Computed values

harmonic transition-state theory on RPBE//rev-vdW-DF2 predicts that the reaction Rh(CH2CHCH2)3* → Rh(CH2CHCH2)2* + CH2CHCH2* on Rh(111) precovered with 3.2 CH2CHCH2 per nm² (1.57 nm² cell) (remark: only an estimate, as no saddle converged; may be too fast, as any rise to the separated fragments isn't counted) has a log10(sr) at 300 °C, with sr the reactive sticking coefficient without blocking by the layer of -34.7.
DFT (r2SCAN) predicts that the Y_La–Ge_La center in hexagonal lanthanum(III) oxide (P-3m1) (net charge -3 e) (remark: such values missed their lab check) has an O 1s binding energy shift relative to defect-free bulk in the initial-state approximation (single atom 3.6 Å from the defect centre) of -0.61 eV, an O 1s binding energy shift relative to defect-free bulk in the initial-state approximation (single atom 3.8 Å from the defect centre) of -0.53 eV, an O 1s binding energy shift relative to defect-free bulk in the initial-state approximation (single atom 4.0 Å from the defect centre) of -0.31 eV, an O 1s binding energy shift relative to defect-free bulk in the initial-state approximation (single atom 4.1 Å from the defect centre) of 0.11 eV, an O 1s binding energy shift relative to defect-free bulk in the initial-state approximation (single atom 4.5 Å from the defect centre) of -0.26 eV and an O 1s binding energy shift relative to defect-free bulk in the initial-state approximation (single atom 4.9 Å from the defect centre) of -0.52 eV.
transition-state theory on HSE06-D3(BJ)//r2SCAN+rVV10 with a ωB97M-V cluster correction predicts that the etch step Cl(g) → Cl (on the site's own Si), with the surface's Ge-Si parted (the first reaction of Cl• near the Si-Si back bond of (*Ge)(*Si)SiCl2; once the site has reacted with 1 Cl2; Ge in place of one of the site's Si neighbours) on silicon (100) surface in the 2×1 reconstruction with one chlorine atom at each end of every dimer (simulation box with 1.18 nm² in-plane area) (remark: r2SCAN+rVV10 missed its lab check on barriers; another bond may react more easily; includes the strain of a crowded layer; its electronic state is in doubt; semilocal DFT tends to lower or remove radicals' barriers; without the halogen atom's spin-orbit coupling) has a log10 of the reaction rate per free site in s⁻¹ from the gas phase at 1 Torr and 600 °C of 4.8.
RPBE//r2SCAN+rVV10 predicts that the reaction AsH2C(CH3)3(g) + CH3* → AsHC(CH3)3* + CH4(g) (exchange with a surface group; the molecule's H atom bonds to the surface group's C atom, and the rest of the molecule stays on the surface) at a surface Ga atom on otherwise clean GaAs(001)-c(4×4)α (a neighbouring As bears H, the dimer is the middle one of its block, 1.28 nm² cell) (remark: not checked against measurements) has an adsorption energy before reaction, E(adsorbed) − E(separated) of -0.06 eV, an energy of reaction between isolated reactants and isolated products of 0.11 eV, an energy of the adsorbed products relative to the separated reactants, before desorption of 0.24 eV and a desorption energy of the gas-phase product of -0.13 eV.
r2SCAN molecular dynamics gives a primary knock-on carbon atom in carborundum (SiC) (P6_3mc) (4H structure, one of the nonequivalent lattice sites, 4-fold coordinated by Si, 192-atom simulation cell, T = 0 K, initial velocity along [-1 0.52 0.48 0.73] at 45° to a nearest-neighbor direction, aimed 0.9 Å wide of the Si atom 4.3 Å ahead) (remark: not checked against measurements; run without spin, though a magnetic state lies lower) an excess energy of the relaxed damaged cell over the undamaged cell following a recoil of 27.1 eV of 11.72 eV.
optB88-vdW//rev-vdW-DF2 predicts that the reaction Ru(CH2CHCH2)2(cod)* → Ru(CH2CHCH2)2* + cod* on Ru(0001) precovered with 7.5 CO per nm² (1.59 nm² cell, cod: 1,5-cyclooctadiene) (remark: the same calculation in rev-vdW-DF2 missed its lab check on clean surfaces' barriers; only an estimate, as no saddle converged; the clean surface's value is doubtful) has a change in apparent activation energy relative to the clean surface, both measured from the gas phase of 0.64 eV.
r2SCAN+rVV10 predicts that P21/c Hf0.5Zr0.5O2 with S substituting for 6.25% of the anions (fully relaxed Hf16Zr16O60S4 supercell, one special quasi-random structure) (remark: not checked against measurements) has an energy above the polar orthorhombic phase (Pca2_1) of -58.5 meV per formula unit.
DFT (r2SCAN) gives an O atom (bonded to 1 Ga and 3 Zn; 3.02 Å from the defect) at an O vacancy holding one H (charge +1; as H on metal; the missing O was bonded to 1 Ga and 2 Zn; nearest metals Ga at 1.7 Å, Zn at 1.9 Å, Zn at 2.1 Å, Ga at 3.2 Å and Zn at 3.2 Å) in Ga-Zn-O in the amorphous phase (Ga:Zn at. ratio 1:5) (remark: not checked against measurements; a learned potential made the glass; without the cell's charged background, about 0.2 eV higher per unit of positive charge; with the core hole its sign may differ) an O 1s binding energy shift in the initial-state approximation, relative to the O mean in the pristine film of 0.69 eV and a change in the atom's initial-state O 1s binding energy on introducing the defect of 0.37 eV.
DFT (r2SCAN) predicts that the O_i–W_Hf center in hafnium zirconate (HfZrO4) (Pc) (polar orthorhombic phase, Hf and Zr in alternate (001) planes, charge 0, at a 3-fold site of O, C1 symmetry, local vibrational mode: the highest of 2, mainly a stretch of W-O) (remark: its lab check passed, but had no case like this) has a change in harmonic vibrational frequency upon ¹⁸O labeling of the ¹⁶O atom of the defect of -12.5 cm-1.
DFT (r2SCAN) predicts that an O atom (bonded to 3 Ga; 3.24 Å from the defect) at an O vacancy with two H 4.0 and 5.8 Å away (charge +2; as one H on metal and a hydroxyl; the missing O was bonded to 3 Ga; the metals nearest to the vacant site are Ga at 2.1 Å, Ga at 2.2 Å, Ga at 2.6 Å, Ga at 2.8 Å and Ga at 3.0 Å) in In-Ga-O in the amorphous phase (In:Ga at. ratio 1:5) (remark: not checked against measurements; a learned potential made the glass; includes a lasting rearrangement of the glass; without the cell's charged background, about 0.2 eV higher per unit of positive charge; with the core hole its sign may differ) has an O 1s binding energy shift in the initial-state approximation, relative to the O mean in the pristine film of -0.14 eV and a change in the atom's initial-state O 1s binding energy on introducing the defect of -0.17 eV.
HSE06 on r2SCAN geometries gives a Zn atom (neighbours O at 1.98, 1.99 and 2.01 Å; H at 1.66 Å; nearest metal Zn at 2.69 Å; 1.66 Å from the defect) at an O vacancy holding two H (charge +2; as one H on metal and a hydroxyl; the missing O was bonded to 4 Zn; nearest metals Zn at 1.9 Å, Zn at 2.0 Å, Zn at 2.2 Å, Zn at 2.4 Å and Zn at 2.7 Å) in In-Zn-O in the amorphous phase (In:Zn at. ratio 1:5) (remark: such values missed their lab check; a learned potential made the glass) a nuclear quadrupole coupling constant C_Q of ⁶⁷Zn of 11.2 MHz and an asymmetry parameter of the nuclear quadrupole interaction of 0.57.
DFT (r2SCAN) gives the N_O–Ge_Al center in α-aluminium oxide (ground-state configuration in each charge state) (remark: not checked against measurements) a relaxation volume in charge state +1 with the Fermi level at the valence band maximum of 3.9 Å^3 and a relaxation volume of the defect with charge +1, electron chemical potential at the CBM of 11.9 Å^3.
transition-state theory with Eckart tunneling on CCSD(T)//ωB97X-D3(BJ) predicts that the homogeneous gas reaction in which MoOF4 and SiH2I2 swap ligands to yield MoOF3I and SiH2FI (remark: not checked against measurements; part of the path wasn't followed, so the barrier may be higher; its basis overbinds saddles with such heavy atoms, so the barrier is probably too low) has a log10 k_HPL at 100 °C (k in cm³/molecule/s) of -20.7, a log10 k_HPL at 200 °C (k in cm³/molecule/s) of -19.5, a log10 k_HPL at 300 °C (k in cm³/molecule/s) of -18.7 and a log10 k_HPL at 400 °C (k in cm³/molecule/s) of -18.1.
LAK on r2SCAN geometries predicts that an In atom (bonded to 5 O at 2.07 to 2.50 Å) in In-Zn-O in the amorphous phase (In:Zn at. ratio 2:1) (quenched, defect-free, sample ID 7) (remark: such values missed their lab check, which had only other elements; a learned potential made the glass) has an indium-115 quadrupolar coupling C_Q of 195 MHz.
r2SCAN on HSE06 geometries gives an In_Zr center in baddeleyite (zirconium oxide) (charge 0, spin 1/2, about C1 symmetry, nucleus: O with 2 Zr at 2.09 to 2.13 Å and 1 O at 2.33 Å, with the most spin) (remark: a lower, rearranged state exists) a ¹⁷O quadrupole coupling constant of -10.7 MHz and an atomic spin population (Voronoi partitioning) of 0.588 electrons.
r2SCAN-D4/SMD//B3LYP-D4 gives the aqueous cleavage of the Si-N bond of Si(OPO(OH)2)(OH)2-NHSiH3 (a cluster model of nitride in phosphoric acid) by OH⁻ with N(CH3)4⁺ (extra explicit H2O: 3, etchant: 1 mol/L, preassociated, mechanism: associative) (remark: this method missed its lab check; ωB97M-V's Si-N barriers are far below those from measured etch rates) a ΔG‡ at 25 °C (maximum rise in G from the reactants or any prior minimum) of 60.0 kJ/mol and a decadic logarithm of the Eyring–Polanyi rate per bond in s⁻¹ at 25 °C with the pre-formed etchant complex at 1 mol dm⁻³ of 2.3.
DFT (PBEsol) gives zinc blende AlN with Li on 12.5% of the cation sites and Hf on 25% of the cation sites (stress-free, one quasi-random Al30Hf12Li6N48 cell) (remark: not checked against measurements) a lattice parameter a of 4.540 angstrom.
HISS gives the V_O–Ca_Hf center in m-hafnium dioxide (3-coordinate O site, mean O–Hf bond length 2.08 Å, spin-only moments 0 μB (charge +2) and 1 μB (charge +1), charge +1 in a higher-lying local minimum) (remark: one charge is never the lowest (negative U); from an extrapolated curve; such barriers missed their lab check, and real ones can be far lower) an Eb,n (classical, CC diagram, q = +2 before capture) of 0.14 eV.
DFT-LDA predicts that rock salt Zn0.67Mg0.33O with Ge on 4.17% of the cation sites and compensating vacancies on 4.17% of the cation sites (stress-free, one quasi-random Zn28Mg16Ge2O48 cell) (remark: not checked against measurements) has a lattice parameter a of 4.191 angstrom.
DFT (r2SCAN) gives Cl trapped at a vacancy of Si in WSi2 (I4/mmm) (Cl next to 5 W and 5 Si) (remark: not checked against measurements) a binding energy Eb between the vacancy and the Cl interstitial (zero-point vibrations omitted, positive if binding is favourable) of 6.66 eV and an interstitial Cl–vacancy binding energy including zero-point energy (positive = attractive) of 6.69 eV.
harmonic transition-state theory on RPBE//rev-vdW-DF2 predicts that the reaction AlH3(N(CH3)3)* → AlH3* + N(CH3)3* on Al-terminated γ-TiAl(110) precovered with 3.7 CH3CH(CH3)O per nm² (1.37 nm² cell) (remark: the layer rearranges into a higher form than its reference, and a lower one may exist; it may split as it lands; the search may have missed a lower arrangement of the layer; the barrier may be far too high, as the top wasn't joined to the reactant; no saddle, as the path falls straight to the products; may be too fast, as any rise to the separated fragments isn't counted; the reactant is unbound in this method, so this means little) has a log10 kf(200 °C) in s⁻¹ of 9.8, a log10 kf(300 °C) in s⁻¹ of 10.6 and a log10 kf(400 °C) in s⁻¹ of 11.1.
HISS gives Sn on Ga's site next to a vacancy of In in InGaZnO4 (P2/m) (with its cations ordered, on the In site with 6 O neighbours at a mean 2.19 Å, net spin 2 μB at charge +2 and 1 μB at charge +1) (remark: the same atoms are lower as another defect; this method missed its lab check) a (2+/+) level relative to the valence band maximum of 1.21 eV and a (2+/+) level's depth below the conduction band minimum of 2.84 eV.
TASK predicts that substitutional Ga on the Al site near the interface of Al2O3 on Al0.25Ga0.75N(0001) (a-Al2O3/Al0.25Ga0.75N(0001) Ga-face, interface 1, 1.7 Å into the a-Al2O3, site bonded to 5 O) (remark: one site in one model; the same calculation in HSE06 missed its lab check) has an effective correlation energy U for defect charge q = -1 of -1.24 eV.
transition-state theory on HSE06-D3(BJ)//r2SCAN+rVV10 gives the reaction Ga-O-H* + SiH3(NiPr2) → Ga-O-SiH3* + HNiPr2 (next cycle's ligand exchange; following O-H* + GaMe3 → O-GaMe2* + CH4 and then O-GaMe2* + H2O → O-GaMe(OH)* + CH4 and then O-GaMe(OH)* + H2O → O-Ga(OH)2* + CH4; the grafted Ga is bonded to one O and one OH of the surface) on (101) face of α-cristobalite (SiO2) bearing 4.9 single silanols (≡Si–OH) per square nanometre (simulation box cross-sectional area: 1.63 nm2) (remark: r2SCAN+rVV10 missed its lab check on barriers; a barrierless path may exist; the reference surface relaxed to a lower form; the starting fragment isn't quite the equation's) a log k (k in s⁻¹) for crossing the barrier from an intermediate, 100 °C of 1.4, a log k (k in s⁻¹) for crossing the barrier from an intermediate, 200 °C of 3.6, a log k (k in s⁻¹) for crossing the barrier from an intermediate, 300 °C of 5.0 and a log k (k in s⁻¹) for crossing the barrier from an intermediate, 400 °C of 6.1.
optB88-vdW//rev-vdW-DF2 predicts that the SiN(CH3)2 adsorbate on a Ni/Si-terminated NiSi(010) slab (bulk axes b < a < c) (remark: the same calculation in rev-vdW-DF2 missed its lab check) has a formation energy relative to CH4(g), NH3(g), SiH4(g) and H2(g) of 0.18 eV.
one-shot HSE06 on r2SCAN+rVV10 orbitals and geometries gives a free-standing 6-cation-layer (100) slab of body-centred tetragonal P42/mnm ZnO (planes indexed in a 5.5 × 5.5 × 3.3 Å lattice, (2×1) surface mesh, loading of 2 HF/36 Å² on each face) (remark: not checked against measurements; sensitive to the arrangement of H; the k-mesh can miss a band edge) a mean ionization potential (IP) of the top and bottom surfaces of 8.26 eV, a mean electron affinity of the two faces of 5.35 eV and a calculated bandgap (counting any surface states) of 2.91 eV.
HISS gives an O vacancy with added 2 H near the interface of SiO2 on the polar faces of 4H-SiC (2.6 Å into the amorphous SiO2 from interface 1, the Si face, (0001), of 4H-SiC against SiO2) (remark: one site in one model; includes a wider rearrangement of the stack; its rebonding leaves an atom further out short of a bond; the same calculation in HSE06 missed its lab check) a trap energy ET − EV for the +2/0 transition, with EV of 4H-SiC of 1.27 eV.
PBEsol on HSE06 geometries gives the Sc_Ti–Na_Sr center in tetragonal strontium titanium oxide (I4/mcm) (charge -1, spin 1/2, about C1 symmetry, nucleus: Ti with 6 O at 1.86 to 2.07 Å, 2.05 Å from the atom with the most spin) (remark: this charge is never the stable one; some of the distortion may be the host's own) an isotropic hyperfine parameter a for ⁴⁷Ti of 2.41 MHz, a ⁴⁷Ti anisotropic hyperfine coupling b (A∥ = a + 2b) of -0.07 MHz, an e²qQ/h of ⁴⁷Ti of -25.7 MHz and an atomic spin population (Voronoi partitioning) of -0.021 electrons.
LAK on r2SCAN geometries gives an O atom (bonded to 1 Ga and 2 Zn; 3.43 Å from the defect) at an O vacancy with one H 2.1 Å away (charge +1; as H on metal; the missing O was bonded to 3 Ga; the metals nearest to the vacant site are Ga at 1.9 Å, Ga at 2.2 Å, Ga at 2.4 Å, Zn at 2.6 Å and Zn at 2.7 Å) in Ga-Zn-O in the amorphous phase (Ga:Zn at. ratio 1:2) (remark: such values missed their lab check; a learned potential made the glass) an oxygen-17 quadrupolar coupling C_Q of 5.26 MHz.
r2SCAN ΔSCF on r2SCAN+rVV10 geometries gives a C atom (in C6H5CoO; bonded to O and Co, and to Cu of the surface) of the adsorbed product of the step CoCp(CO)2 → Co(C5H5)(CO)* + CO* on clean Cu(111) (surface coverage 1.14 nm⁻²) (remark: not checked against measurements; not fully relaxed in its magnetic state; the product may have lower forms) a C 1s binding energy plus the adsorbate-free surface's work function, minus the 1s binding energy of C bonded to O and Co in gas-phase CoCp(CO)2 of -2.27 eV, an initial-state part of the C 1s shift (relative to C bonded to O and Co in gaseous CoCp(CO)2, after adding the adsorbate-free surface's work function) of 0.68 eV and a final-state (screening) part of the C 1s shift (relative to C bonded to O and Co in gaseous CoCp(CO)2, after adding the adsorbate-free surface's work function) of -2.95 eV.
DFT (r2SCAN) predicts that the recoil ejection of AlBr from the surface of clean Al(110) + 6.7 Br/nm² (collective kick of the AlBr unit (shared ligands in) along the surface normal, outward, 7 Al–Al, 1 Al–Br and 1 Br–Al bonds to the surface, Al at −2.24 Å relative to the highest atom, 0.90 nm² cell, 0 K) has a mean length of its Al-Al bonds to the surface before the kick of 2.85 angstrom, an Al–Br bond length to the surface before the recoil of 2.65 angstrom, a Br–Al bond length to the surface before the recoil of 2.41 angstrom, a d(Al-Br) within the group, prior to the kick of 2.65 angstrom, a Q_Bader(group) before recoil of -0.19 e and a q_Bader of the kicked Al (before the kick) of 0.60 e.
DFT (r2SCAN) gives an O atom (bonded to 1 In, 1 Ga and 1 Zn; to 1 In, 2 Ga and 1 Zn without the defect; 3.03 Å from the defect) at an O vacancy (charge +2; the missing O was bonded to 1 In, 2 Ga and 1 Zn; nearest metals In at 2.0 Å, Ga at 2.0 Å, Zn at 2.2 Å, Ga at 2.4 Å and Ga at 3.4 Å) in amorphous In-Ga-Zn oxide (In:Ga:Zn = 2:3:1) (remark: such values missed their lab check; a learned potential made the glass; includes a lasting rearrangement of the glass) an oxygen-17 quadrupolar coupling C_Q of 3.91 MHz and an asymmetry parameter of the nuclear quadrupole interaction of 0.81.